Calculated properties

ωB97M-V/C-PCM//B3LYP-D4 run on Si-O scission of Si(C(CH3)3)(OH)2-OSiH3 by HF, aqueous phase, low-k or silane-monolayer cluster model, 3 additional explicit water molecules, 1 M etchant, associative pathway, not the lowest path found (remark: this method missed its lab check) finished: ΔG‡ at 25 °C (maximum rise in G from the reactants or any prior minimum) = 95.6 kJ/mol
PBE0-D3(BJ)/SMD//B3LYP-D4 run on aqueous cleavage of the Ge-O bond of Ge(GeH3)2(OH)-OGeH3 (a cluster model of germanium's native oxide) by HF with H3O⁺, reactants plus 3 explicit H2O, preformed etchant complex conc. 1 M, direct non-adduct route (remark: this method missed its lab check; a lower path may exist) finished: activation free energy at 25 °C (largest rise from the reactants or any earlier minimum, on or off the pathway) = 24.2 kJ/mol, base-10 logarithm of the per-bond Eyring rate in s⁻¹ at 25 °C and a pre-associated etchant concentration of 1 mol L⁻¹ = 8.6
ωB97M-V/SMD//B3LYP-D4 run on aqueous oxidation of the Si-Si bond of Si(OH)3-SiH2CH3 (a cluster model of carbon-doped silicon) by H2O2, 3 additional explicit waters, etchant concentration 1 mol L⁻¹, via a stepwise oxidation mechanism, not the lowest route located (remark: this method missed its lab check) finished: ΔG‡ at 25 °C (maximum rise in G from the reactants or any prior minimum) = 109.3 kJ/mol
ωB97M-V/SMD//B3LYP-D4 run on Si-H cleavage reaction between the OH⁻ anion and SiGe in aqueous media (cluster model: SiH(GeH3)(OH)-H), 3 additional explicit water molecules, 1 M etchant, associative mechanism (remark: this method missed its lab check) finished: ΔG‡ at 25 °C (maximum rise in G from the reactants or any prior minimum) = 56.0 kJ/mol, log10(k_Eyring/s⁻¹) per bond at 25 °C with 1 mol/L etchant = 3.0, log_10 of the per-bond second-order Eyring rate constant (M⁻¹ s⁻¹) at 25 °C in the dilute limit = 5.4
r2SCAN-D4/SMD//B3LYP-D4 run on Ge-Ge bond cleavage by F⁻ in the germanium cluster model GeH2(GeH3)-GeH3 in water, 6 extra explicit H2O, [etchant] = 1 M, direct route, no adduct (remark: this method missed its lab check; ωB97M-V's barriers for Ge and SiGe are far above those from measured etch rates) finished: ΔG‡ at 25 °C (maximum rise in G from the reactants or any prior minimum) = 141.9 kJ/mol, log10(k_Eyring/s⁻¹) per bond at 25 °C with 1 mol/L etchant = -12.1
r2SCAN-D4/SMD//B3LYP-D4 run on HF attack on a Zr(OH)3-OZr(OH)3 cluster representing ZrO2 with Zr–O bond rupture in aqueous medium, alternative path (not the lowest found) with the incoming ligand adding to the metal first, 4 extra explicit waters, 1 M etchant (remark: this method missed its lab check; the metal has fewer neighbors than in many solids, so may react far more easily than its film; the metal may hold too few waters; ωB97M-V's barriers on metals are below measured ones; forms with a further bridge, which can be much lower, were left out) finished: ΔG‡ at 25 °C (maximum rise in G from the reactants or any prior minimum) = 46.6 kJ/mol
ωB97M-V/SMD//B3LYP-D4 run on cleavage of the Si-N bond in Si(OH)3-NHSi(OH)3 (Si3N4 cluster model) by aqueous HF in the presence of H3PO4, 3 additional explicit water molecules, 1 M preassociated etchant, associative pathway (remark: this method missed its lab check; rough, as its top isn't a saddle; ωB97M-V's Si-N barriers are far below those from measured etch rates) finished: ΔG‡ at 25 °C (maximum rise in G from the reactants or any prior minimum) = 27.6 kJ/mol, base-10 logarithm of the per-bond Eyring rate in s⁻¹ at 25 °C and a pre-associated etchant concentration of 1 mol L⁻¹ = 8.0
PBE0-D3(BJ)/SMD//B3LYP-D4 run on wet-etch step in which HF and H3O⁺ in water jointly break the Ge-O bond of the GeO cluster model Ge(OH)-OGeOH, 3 additional explicit water molecules, 1 M preassociated etchant, associative pathway (remark: this method missed its lab check) finished: ΔG‡ at 25 °C (maximum rise in G from the reactants or any prior minimum) = 30.8 kJ/mol, base-10 logarithm of the per-bond Eyring rate in s⁻¹ at 25 °C and a pre-associated etchant concentration of 1 mol L⁻¹ = 7.4
ωB97M-V/SMD//B3LYP-D4 run on the aqueous cleavage of the Si-H bond of SiH2(CH3)-H (a cluster model of hydrogen-rich SiC or SiCO) by F⁻, 3 further explicit waters, etchant at 1 mol/L, associative path (remark: this method missed its lab check) finished: ΔG‡ at 25 °C (maximum rise in G from the reactants or any prior minimum) = 108.9 kJ/mol, log10(k_Eyring/s⁻¹) per bond at 25 °C with 1 mol/L etchant = -6.3, log_10 of the per-bond second-order Eyring rate constant (M⁻¹ s⁻¹) at 25 °C in the dilute limit = -6.3
DLPNO-CCSD(T)/CBS//B3LYP-D4 plus ωB97M-V/SMD solvation run on the aqueous cleavage of the Al-P bond of AlCl2(H2O)-PH2 (a cluster model of AlP) by water, 3 further explicit waters, in pure water, hydrolysis (remark: this method missed its lab check; the metal has fewer neighbors than in many solids, so may react far more easily than its film; the metal may hold too few waters; ωB97M-V's barriers on metals are below measured ones) finished: ΔG‡ at 25 °C (maximum rise in G from the reactants or any prior minimum) = 39.6 kJ/mol, decadic logarithm of the Eyring–Polanyi rate per bond in s⁻¹ at 25 °C in neat water = 5.9
r2SCAN-D4/SMD//B3LYP-D4 run on the aqueous cleavage of the Si-N bond of SiF3-N(SiH3)2 (a cluster model of silicon nitride) by HF, 1 further explicit water, etchant at 1 mol/L, associative path (remark: this method missed its lab check; ωB97M-V's Si-N barriers are far below those from measured etch rates) finished: ΔG‡ at 25 °C (maximum rise in G from the reactants or any prior minimum) = 56.2 kJ/mol, log10(k_Eyring/s⁻¹) per bond at 25 °C with 1 mol/L etchant = 2.9
DLPNO-CCSD(T)/CBS//B3LYP-D4 plus ωB97M-V/SMD solvation run on HF attack on a Si(OH)3-OSi(OH)3 cluster representing SiO2 with Si–O bond rupture in aqueous medium, +1 explicit H2O, [etchant] = 1 M, associative route (remark: this method missed its lab check) finished: ΔG‡ at 25 °C (maximum rise in G from the reactants or any prior minimum) = 77.7 kJ/mol, log10(k_Eyring/s⁻¹) per bond at 25 °C with 1 mol/L etchant = -0.8
r2SCAN-D4/SMD//B3LYP-D4 run on breaking of the Si–O bond by aqueous H3PO4 in a Si(OH)3-OSi(NH2)3 cluster representing silicon oxynitride, 3 additional explicit water molecules, 1 M etchant, associative mechanism (remark: this method missed its lab check) finished: ΔG‡ at 25 °C (maximum rise in G from the reactants or any prior minimum) = 63.1 kJ/mol, log10(k_Eyring/s⁻¹) per bond at 25 °C with 1 mol/L etchant = 1.7
LC-ωPBE-D3(BJ)/SMD//B3LYP-D4 run on the aqueous cleavage of the Ti-O bond of Ti(OH)2F-OTi(OH)3 (a cluster model of TiO2) by acid hydrolysis with H3O⁺, 3 further explicit waters, etchant at 1 mol/L, hydrolysis (remark: this method missed its lab check; the metal has fewer neighbors than in many solids, so may react far more easily than its film; the metal may hold too few waters; ωB97M-V's barriers on metals are below measured ones; forms with a further bridge, which can be much lower, were left out) finished: ΔG‡ at 25 °C (maximum rise in G from the reactants or any prior minimum) = 40.0 kJ/mol, log10(k_Eyring/s⁻¹) per bond at 25 °C with 1 mol/L etchant = 5.8
LC-ωPBE-D3(BJ)/SMD//B3LYP-D4 run on Si-Si bond oxidation of SiF3-SiF3 (silicon cluster model) by HO2⁻ in aqueous solution, 3 extra explicit H2O, [etchant] = 1 M, multistep oxidation pathway (remark: this method missed its lab check) finished: ΔG‡ at 25 °C (maximum rise in G from the reactants or any prior minimum) = 50.1 kJ/mol, log10(k_Eyring/s⁻¹) per bond at 25 °C with 1 mol/L etchant = 4.0
PBE0-D3(BJ)/SMD//B3LYP-D4 run on aqueous cleavage of the Si-O bond of Si(CH3)2-O in the ring Si(CH3)2O(SiH2O) (a cluster model of a low-k organosilicate) by water (helped by H3PO4), 3 additional explicit water molecules, 1 M etchant, associative mechanism (remark: this method missed its lab check) finished: ΔG‡ at 25 °C (maximum rise in G from the reactants or any prior minimum) = 44.1 kJ/mol, log10(k_Eyring/s⁻¹) per bond at 25 °C with 1 mol/L etchant = 5.1
r2SCAN-D4/SMD//B3LYP-D4 run on aqueous oxidation of the Si-Sb bond of SiH2(OH)-SbH2 (a cluster model of antimony-doped silicon) by peracetic acid with HF, 3 additional explicit solvent waters, etchant standard state 1 mol/L, etchant pieces together from the start, non-lowest alternative, multistep oxidation (remark: this method missed its lab check; rough, as a constrained structure stands in for a saddle) finished: ΔG‡ at 25 °C (maximum rise in G from the reactants or any prior minimum) = 38.3 kJ/mol
PBE0-D3(BJ)/SMD//B3LYP-D4 run on the aqueous cleavage of the Si-Si bond of Si(OH)-Si at a corner of a ten-atom cage cut from silicon and capped with H, as on a (111) face (a cluster model of silicon) by HF2⁻ with NH4⁺, 3 further explicit waters, etchant at 1 mol/L, its parts already together, associative path (remark: this method missed its lab check) finished: ΔG‡ at 25 °C (maximum rise in G from the reactants or any prior minimum) = 76.1 kJ/mol, base-10 logarithm of the per-bond Eyring rate in s⁻¹ at 25 °C and a pre-associated etchant concentration of 1 mol L⁻¹ = -0.5
r2SCAN-D4/SMD//B3LYP-D4 run on the aqueous cleavage of the Si-N bond of Si(CH2SiH3)(OH)2-NHSiH3 (a cluster model of SiCN) by HF2⁻ with NH4⁺, 3 further explicit waters, etchant at 1 mol/L, its parts already together, associative path (remark: this method missed its lab check; ωB97M-V's Si-N barriers are far below those from measured etch rates) finished: ΔG‡ at 25 °C (maximum rise in G from the reactants or any prior minimum) = 51.7 kJ/mol, base-10 logarithm of the per-bond Eyring rate in s⁻¹ at 25 °C and a pre-associated etchant concentration of 1 mol L⁻¹ = 3.7
PBE0-D3(BJ)/SMD//B3LYP-D4 run on hydrolytic cleavage of the silicon–oxygen bond of the SiO2 model compound Si(OH)2F-OSi(OH)3 by H2O in an aqueous medium, associative pathway in pure water, 6 extra explicit H2O (remark: this method missed its lab check) finished: ΔG‡ at 25 °C (maximum rise in G from the reactants or any prior minimum) = 52.8 kJ/mol, decadic logarithm of the Eyring–Polanyi rate per bond in s⁻¹ at 25 °C in neat water = 3.5
ωB97M-V/C-PCM//B3LYP-D4 run on reaction Si(SiH3)(OH)2-SiH3 + HF (Si-Si cleavage, aqueous, Si cluster model), no further explicit waters, etchant at 1 mol/L, direct path with no adduct (remark: this method missed its lab check) finished: ΔG‡ at 25 °C (maximum rise in G from the reactants or any prior minimum) = 154.5 kJ/mol, log10(k_Eyring/s⁻¹) per bond at 25 °C with 1 mol/L etchant = -14.3
ωB97M-V/SMD//B3LYP-D4 run on OH⁻ attack on a WO2(OH)-OWO2OH cluster representing WO3 with W–O bond rupture in aqueous medium, 6 extra explicit H2O, [etchant] = 1 M, hydrolysis pathway (remark: this method missed its lab check; the metal has fewer neighbors than in many solids, so may react far more easily than its film; the metal may hold too few waters; ωB97M-V's barriers on metals are below measured ones; forms with a further bridge, which can be much lower, were left out) finished: ΔG‡ at 25 °C (maximum rise in G from the reactants or any prior minimum) = 36.6 kJ/mol, log10(k_Eyring/s⁻¹) per bond at 25 °C with 1 mol/L etchant = 6.4
ωB97M-V/C-PCM//B3LYP-D4 run on NH2O⁻ attack on a Ge(SiH3)3-SiH3 cluster representing SiGe with Ge–Si bond rupture in aqueous medium, 3 extra explicit H2O, [etchant] = 1 M, direct route, no adduct (remark: this method missed its lab check; rough, as its top isn't a saddle; ωB97M-V's barriers for Ge and SiGe are far above those from measured etch rates) finished: ΔG‡ at 25 °C (maximum rise in G from the reactants or any prior minimum) = 132.5 kJ/mol, log10(k_Eyring/s⁻¹) per bond at 25 °C with 1 mol/L etchant = -10.4
r2SCAN-D4/SMD//B3LYP-D4 run on hydrolytic cleavage of the germanium–silicon bond of the SiGe model compound GeH2(SiH3)-SiH3 by H2O in an aqueous medium, +2 explicit H2O, pure H2O, direct, no adduct (remark: this method missed its lab check; ωB97M-V's barriers for Ge and SiGe are far above those from measured etch rates) finished: ΔG‡ at 25 °C (maximum rise in G from the reactants or any prior minimum) = 201.7 kJ/mol, decadic logarithm of the Eyring–Polanyi rate per bond in s⁻¹ at 25 °C in neat water = -22.5